Calculated properties

crystal  case  method  remark  result
Al$_2$O$_3$/cation-terminated In$_{0.5}$Ga$_{0.5}$As(001)  Ga dangling bond (backed by two As and one O) with added Cl (charge 0; 0.1 Å into the In0.5Ga0.5As from the interface; nearest its centre are Cl at 1.1 Å, Ga at 1.1 Å and O at 2.6 Å) in a stack  PBEsol on HSE06 geometries  atoms' shifts narrowly missed their lab check; one small model of the interface; the alloy is an ordered stand-in  initial-state Ga 2p binding energy shift due to the defect, for a single atom 1.1 Å from the defect centre 0.39 eV; initial-state O 1s binding energy shift due to the defect, for a single atom 2.6 Å from the defect centre 0.14 eV; initial-state As 3d binding energy shift due to the defect, for a single atom 2.8 Å from the defect centre 0.05 eV; initial-state As 3d binding energy shift due to the defect, for a single atom 3.0 Å from the defect centre 0.10 eV; initial-state O 1s binding energy shift due to the defect, for a single atom 3.2 Å from the defect centre -0.10 eV; initial-state Al 2p binding energy shift due to the defect, for a single atom 3.4 Å from the defect centre 0.04 eV
SiO$_2$ on polar GaN surfaces  Ga dangling bond (backed by three N) with added OH (charge 0; 0.4 Å into the amorphous SiO2 from the interface at the Ga face (0001) of GaN; nearest its centre are O at 0.6 Å, H at 1.1 Å and Ga at 1.5 Å) in a stack  PBEsol on HSE06 geometries  atoms' shifts narrowly missed their lab check; one small model of the interface  initial-state Ga 2p binding energy shift due to the defect, for a single atom 1.5 Å from the defect centre 0.78 eV; initial-state Ga 2p binding energy shift due to the defect, for a single atom 2.2 Å from the defect centre -0.17 eV; initial-state N 1s binding energy shift due to the defect, for a single atom 2.3 Å from the defect centre -0.02 eV; initial-state O 1s binding energy shift due to the defect, for a single atom 2.5 Å from the defect centre -0.86 eV; initial-state N 1s binding energy shift due to the defect, for a single atom 2.7 Å from the defect centre 0.14 eV; initial-state Ga 2p binding energy shift due to the defect, for a single atom 2.9 Å from the defect centre -0.03 eV
Al$_2$O$_3$/Ga-terminated GaAs(001)  Ga dangling bond (backed by two As and one O) (charge -1; 0.1 Å into the GaAs from the interface; nearest its centre are Ga at 0.0 Å, O at 2.1 Å and As at 2.6 Å) in a stack  PBEsol on HSE06 geometries  atoms' shifts narrowly missed their lab check; one small model of the interface  initial-state Ga 2p binding energy shift due to the defect, for a single atom 3.8 Å from the defect centre -0.27 eV; initial-state Al 2p binding energy shift due to the defect, for a single atom 3.8 Å from the defect centre -0.14 eV; initial-state O 1s binding energy shift due to the defect, for a single atom 3.9 Å from the defect centre -0.20 eV; initial-state Al 2p binding energy shift due to the defect, for a single atom 4.0 Å from the defect centre -0.14 eV
Si$_3$N$_4$ on polar GaN surfaces  N vacancy (charge +3; 6.0 Å into the GaN from the interface at the N face (000-1) of GaN; nearest its centre are Ga at 2.4 Å, Ga at 2.4 Å and Ga at 2.4 Å) in a stack  PBEsol on HSE06 geometries  atoms' shifts narrowly missed their lab check; one small model of the interface  defect-induced initial-state Ga 2p binding-energy shift averaged over 4 atoms 2.4 Å from the defect center 1.92 eV; defect-induced N 1s core-level binding energy shift (initial-state approximation, mean of 10 atoms at 3.2 Å from the defect centre, lower-valued of 2 groups there) 1.29 eV; defect-induced N 1s BE shift without final-state effects (one atom 3.2 Å from the defect center, higher signed value of the 2 site types there) 1.33 eV; initial-state Ga 2p binding energy shift due to the defect, for a single atom 3.2 Å from the defect centre 1.16 eV; initial-state N 1s binding energy shift due to the defect, for a single atom 3.3 Å from the defect centre 1.26 eV